First-principles data

- methylated a-SiO2 slab modeling SiOCH, bearing 2.8 Si-CH3 groups and 1.4 OH groups per nm², reaction O-H* + SiH3Cl → O-SiH3* + HCl, 1.45 nm² supercell, gas pressure 10 Pa: transition-state theory on optB88-vdW//r2SCAN+rVV10 (remark: not checked against measurements; one patch of a glass that a learned potential made; the slab may have a lower form) kB T² d ln k_des/dT for the gaseous product at 250 °C 0.19 eV, log10 of the desorption rate constant of the gaseous product in s⁻¹ at 250 °C 12.8